MgNi2Bi [P3] by r²SCAN+rVV10 => density ρ 8.46 g/cc, energy relative to competing phases 93 meV per atom, cohesive energy Ec 3.61 eV per atom, DOS at EF 0.61 per eV per atom
ZnMnCrTe3 [P1] by r²SCAN+rVV10 => atomic volume 25 Å³ per atom
NiCr2ZrO6 [Pc] by r²SCAN+U => magnetization 0.12 T, E(lowest non-FM order) − E(FM) -43 meV per magnetic atom
Fe2Pt [I4/mmm] by DFT-r2SCAN => atomic volume 13 Å³ per atom